Computed values

Compound, Case, Functional, Remark, Result
Zn2SiO4 (amorphous), "reaction Si-O + HCl → Si-Cl + H-O of one molecule with one Si-O bond, at one 1.65 Å bond picked for a low transition state, with the attacked Si bonded to 4 O, and the leaving O to 1 Si and 3 Zn at angles of 89°, 121° and 123° to the bond, in the product", r2SCAN+rVV10, a learned potential made the glass; other bonds change too; the molecule splits at another bond first; the attacked bond doesn't fully break, net atomic charge on the attacked Si (Bader) 3.17 e; leaving O Bader charge -1.36 e; partial charge (Bader) on the molecule's Cl -0.73 e; QTAIM charge of the transferred H atom 0.63 e
HfSiO4 (amorphous), "reaction Si-O + HCl → Si-Cl + H-O of one molecule with one Si-O bond, at the TS of a bond of 1.65 Å taken as typical, attacked Si having 4 O neighbours, leaving O having 1 Si and 2 Hf neighbours at 125° and 137° from the bond", r2SCAN+rVV10, a learned potential made the glass; the highest of 2 saddles; leaves out any barrier to the bond's final parting, net atomic charge on the attacked Si (Bader) 3.19 e; leaving O Bader charge -1.43 e; partial charge (Bader) on the molecule's Cl -0.74 e; QTAIM charge of the transferred H atom 0.65 e
a-Si:H supercell of composition H12Si108 (hydrogen atomic fraction 10%), "reaction Si-Si + H2S → Si-SH + H-Si of one molecule with one Si-Si bond, at one 2.36 Å bond picked as typical, with the attacked Si bonded to 4 Si, and the leaving Si to 4 Si at angles of 88°, 102° and 111° to the bond, at the transition state", r2SCAN+rVV10, a learned potential made the glass; other bonds change too, net atomic charge on the attacked Si (Bader) 0.12 e; leaving Si Bader charge 0.00 e; partial charge (Bader) on the molecule's S -0.51 e; QTAIM charge of the transferred H atom -0.29 e
densified amorphous SiO2, "reaction Si-O + NH3 → Si-NH2 + H-O of one molecule with one Si-O bond, at one 1.63 Å bond picked for a low product, with the attacked Si bonded to 4 O, and the leaving O to 2 Si at an angle of 138° to the bond, before the molecule comes", r2SCAN+rVV10, the glass is a bond-switching model, net atomic charge on the attacked Si (Bader) 3.26 e; leaving O Bader charge -1.62 e
Hf2Si2O5N2 (amorphous), "reaction Si-O + H2 → Si-H + H-O of one molecule with one Si-O bond, at one 1.61 Å bond picked for a low transition state, with the attacked Si bonded to 3 O and 1 N, and the leaving O to 1 Si and 1 Hf at an angle of 97° to the bond, at the transition state", r2SCAN+rVV10, a learned potential made the glass; other bonds change too; the attacked bond doesn't fully break; a higher saddle may lie on the way, net atomic charge on the attacked Si (Bader) 3.18 e; leaving O Bader charge -1.48 e; Bader charge of the molecule's attacking hydrogen -0.58 e; QTAIM charge of the transferred H atom 0.60 e
Si2N2O (amorphous), "reaction Si-N + HCl → Si-Cl + H-N of one molecule with one Si-N bond, at one 1.87 Å bond picked for a low product, with the attacked Si bonded to 1 O and 3 N, and the leaving N to 3 Si at angles of 89° and 153° to the bond, before the molecule comes", r2SCAN+rVV10, a learned potential made the glass, net atomic charge on the attacked Si (Bader) 3.10 e; leaving N Bader charge -2.27 e
fluorine-doped silicate glass (SiOF) with 7 at% F (Si36F8O68 supercell), "reaction Si-F + H2S → Si-SH + HF of one molecule with one Si-F bond, at one 1.58 Å bond picked as typical, with the attacked Si bonded to F at 1.58, O at 1.61, O at 1.61 and O at 1.61 Å, and the leaving F to 1 Si, before the molecule comes", r2SCAN+rVV10, the glass is a bond-switching model, net atomic charge on the attacked Si (Bader) 3.28 e; leaving F Bader charge -0.84 e
silicon-rich amorphous SiN:H containing 13 at.% hydrogen (modeled as Si52N56H16), "reaction Si-H + H2 → Si-H + H2 of one molecule with one Si-H bond, at one 1.46 Å bond picked as typical, with the attacked Si bonded to 1 H, 2 N and 1 Si, and the leaving H to 1 Si, at the transition state", r2SCAN+rVV10, the glass is a bond-switching model; other bonds change too, net atomic charge on the attacked Si (Bader) 2.49 e; leaving H Bader charge -0.26 e; Bader charge of the molecule's attacking hydrogen -0.56 e; QTAIM charge of the transferred H atom 0.05 e